{"formula": "RuRh", "sg": "P-3m1", "xc": "r2SCAN", "formation energy from the elements [eV atom⁻¹]": -0.01}
{"formula": "tetragonal Ti₅Fe₄Ga", "sg": "P4/mmm, no. 123", "xc": "HSE06", "remark": "doubtful: it includes the strain energy of another functional's geometry", "formation energy from the elements [eV atom⁻¹]": -0.06}
{"formula": "rhombohedral SnB₂TiO₆", "sg": "R3̄, no. 148", "case": "neutral B vacancy, 40-atom cell, from the pure elements", "xc": "r2SCAN", "formation energy [eV]": 5.23}
{"formula": "alpha-phosphorus(V) nitride", "sg": "C2/c, no. 15", "case": "S incorporated on the N sublattice (site 3 of 3), 1 in 30", "xc": "r2SCAN", "remark": "doubtful: two programs disagree under PBEsol", "energy of substitution [eV]": 4.22}
{"formula": "Ag2NiGaF8", "sg": "Cmmm", "xc": "SevenNet-0 (machine-learned potential)", "minimum optical phonon frequency ω_min at the Γ point (imaginary modes negative) [1/cm]": 21.54}
{"formula": "tetragonal ordered Hf₀.₂Ti₀.₈C", "sg": "I4/m, no. 87", "case": "neutral Ti vacancy, 40-atom cell", "xc": "r2SCAN", "electronic DOS in a window of about ±0.4 eV centered on the Fermi energy [states/eV per atom]": 0.219}
{"formula": "monoclinic Sn₂Si₆C₅Ge₃", "sg": "Pm, no. 6", "xc": "PBEsol", "electronic DOS in a window of about ±0.4 eV centered on the Fermi energy [states/eV per atom]": 0.187}
{"formula": "tetragonal Cs₅AgBr₄", "sg": "I4/mmm, no. 139", "xc": "PBEsol", "atomic volume [A^3/atom]": 47.4}